First-principles data

Task: estimate the r2SCAN+rVV10 result for an orthorhombic (Pca2_1) ZrO₂(001) ferroelectric capacitor with Ti-terminated TiN(111) electrodes at zero bias (8 cation planes thick, rock-salt TiN strained to fit the film, abrupt single-domain model, polarization counted from cubic fluorite, with 1/2 O removed for each outermost cation at its top interface, polarized toward the top interface) (remark: not checked against measurements; a band edge is near the Fermi level in r2SCAN+rVV10, so carriers may spill into the film).
Answer: zero-field OOP polarization of the mid-film geometry (ref. cubic fluorite) 46.0 μC/cm2 and electric displacement field at the center of the film 44.3 μC/cm2

Task: estimate the r2SCAN+rVV10 result for a shorted capacitor of polar (Pca21) Hf0.5Zr0.5O2 (001) between O-ended RuO2(100) electrodes (8 cation planes thick, ordered alloy, rutile RuO2 strained to fit the film, abrupt single-domain model, polarization counted from cubic fluorite, with 1/2 N added for each outermost cation at its top interface, polarized away from the top interface) (remark: not checked against measurements).
Answer: zero-field OOP polarization of the mid-film geometry (ref. cubic fluorite) 38.8 μC/cm2, out-of-plane strain at the film centre with respect to bulk constrained to the same in-plane lattice 0.4 % and average out-of-plane polar displacement of cations relative to anions in the bulk 0.29 Å

Task: estimate the r2SCAN+rVV10 result for a Pca2_1-phase Hf₀.₅Zr₀.₅O₂(001) slab between two ZrN(001) contacts held at the same potential (abrupt monodomain MFM stack, ordered alloy of 8 cation layers, rs-ZrN strained to the ferroelectric's lattice, P with respect to cubic fluorite) (remark: not checked against measurements).
Answer: zero-field OOP polarization of the mid-film geometry (ref. cubic fluorite) 53.9 μC/cm2, electric displacement field at the center of the film 53.9 μC/cm2, out-of-plane strain at the film centre with respect to bulk constrained to the same in-plane lattice 0.1 % and average out-of-plane polar displacement of cations relative to anions in the bulk 0.29 Å

Task: estimate the r2SCAN+rVV10 result for a w-Al₀.₆₇Sc₀.₃₃N(0001) capacitor (Pt(111) electrodes, shorted, V = 0) (film 8 cation layers thick, zigzag-chain ordering of the rarer cation, fcc Pt coherently strained to the film, abrupt monodomain model, top electrode's interface-facing metal layer fully substituted by Ta, P pointing toward the bottom interface) (remark: not checked against measurements; an electrode reconstructed).
Answer: zero-field OOP polarization of the mid-film geometry (layered-hexagonal ref.) 113.7 μC/cm2, electric displacement field at the center of the film 117.9 μC/cm2 and out-of-plane strain at the film centre with respect to bulk constrained to the same in-plane lattice 1.0 %

Q: What does r2SCAN+rVV10 give for an orthorhombic (Pca2_1) Hf₀.₅Zr₀.₅O₂(001) ferroelectric capacitor with Mo(110) electrodes at zero bias (8 cation planes, ordered alloy film, bcc Mo strained in-plane to the film, monodomain with abrupt interfaces, P from cubic fluorite, top electrode's first atomic layer swapped entirely for Ti, down-polarized (away from the top interface)) (remark: not checked against measurements)?
A: The zero-field OOP polarization of the mid-film geometry (ref. cubic fluorite) is 59.3 μC/cm2, the electric displacement field at the center of the film is 60.8 μC/cm2, the out-of-plane strain at the film centre with respect to bulk constrained to the same in-plane lattice is -0.2 % and the average out-of-plane polar displacement of cations relative to anions in the bulk is 0.29 Å.

Task: estimate the r2SCAN+rVV10 result for a shorted capacitor of polar (Pca21) Hf0.5Zr0.5O2 (001) on Ti-ended TiN(111) and under Ir(111) (8 cation planes thick, ordered alloy, rock-salt TiN and fcc Ir strained to fit the film, abrupt single-domain model, polarization counted from cubic fluorite, polarized toward the top interface) (remark: not checked against measurements; the top electrode is strained by up to 6.9%).
Answer: zero-field OOP polarization of the mid-film geometry (ref. cubic fluorite) 69.8 μC/cm2, electric displacement field at the center of the film 74.5 μC/cm2 and out-of-plane strain at the film centre with respect to bulk constrained to the same in-plane lattice -0.7 %

Task: estimate the r2SCAN+rVV10 result for a shorted capacitor of wurtzite Al0.67Sc0.33N (0001) between Mo(110) electrodes (8 cation planes thick, ordered alloy with zigzag chains of the rarer cation, bcc Mo strained to fit the film, abrupt single-domain model, with Pt in place of the metal of the electrode's first plane at its top interface, polarized toward the top interface) (remark: not checked against measurements; an electrode reconstructed).
Answer: zero-field OOP polarization of the mid-film geometry (layered-hexagonal ref.) 109.8 μC/cm2, electric displacement field at the center of the film 111.5 μC/cm2 and out-of-plane strain at the film centre with respect to bulk constrained to the same in-plane lattice 0.5 %

Task: estimate the r2SCAN+rVV10 result for ferroelectric orthorhombic (Pca2_1) Hf₀.₅Zr₀.₅O₂(001) sandwiched between RuAl(110) electrodes under short-circuit conditions (8 cation planes thick, ordered alloy, CsCl-type RuAl strained to fit the film, abrupt single-domain model, polarization counted from cubic fluorite, with 1/2 O added and 1/2 H added for each outermost cation at its top interface, polarized away from the top interface) (remark: not checked against measurements).
Answer: zero-field OOP polarization of the mid-film geometry (ref. cubic fluorite) 55.2 μC/cm2, electric displacement field at the center of the film 55.5 μC/cm2, out-of-plane strain at the film centre with respect to bulk constrained to the same in-plane lattice -0.1 % and average out-of-plane polar displacement of cations relative to anions in the bulk 0.29 Å

Q: What does r2SCAN+rVV10 give for a shorted capacitor of tetragonal (P4mm) PbZr0.5Ti0.5O3 (001) between Pd(001) electrodes (16 cation planes thick, ending in (Zr,Ti)O2 below and PbO above, ordered alloy, fcc Pd strained to fit the film, single domain, polarized toward the top interface) (remark: not checked against measurements)?
A: The zero-field out-of-plane polarisation of the structure at the centre of the film is 86.6 μC/cm2, the out-of-plane strain at the film centre with respect to bulk constrained to the same in-plane lattice is 0.3 % and the average out-of-plane polar displacement of cations relative to anions in the bulk is 0.42 Å.

Q: What does r2SCAN+rVV10 give for a short-circuited NiAl(110)/wurtzite ZnO(0001)/NiAl(110) capacitor (8-cation-plane slab, NiAl in the CsCl structure epitaxially strained to the slab, atomically abrupt contacts, no domain walls) (remark: not checked against measurements; carriers spilled into the film in r2SCAN+rVV10, so barriers and fields reflect a pinned band edge, not the interface)?
A: The zero-field OOP polarization of the mid-film geometry (layered-hexagonal ref.) is 88.1 μC/cm2 and the electric displacement field at the center of the film is 90.8 μC/cm2.

Q: What does r2SCAN+rVV10 give for ferroelectric orthorhombic (Pca2_1) Hf₀.₅Zr₀.₅O₂(111) sandwiched between short-circuited Ir(111) electrodes (6 cation planes thick, ordered alloy, fcc Ir strained to fit the film, abrupt single-domain model, polarization counted from cubic fluorite, with 1/2 H added for each outermost cation at its top interface, polarized away from the top interface) (remark: not checked against measurements)?
A: The zero-field OOP polarization of the mid-film geometry (ref. cubic fluorite) is 32.8 μC/cm2, the electric displacement field at the center of the film is 33.0 μC/cm2, the out-of-plane strain at the film centre with respect to bulk constrained to the same in-plane lattice is 0.0 % and the average out-of-plane polar displacement of cations relative to anions in the bulk is 0.17 Å.